Simulation summary

hafnium tin oxide (Hf3SnO8) [P1, No. 1] / r²SCAN / energy of formation -3.29 eV per atom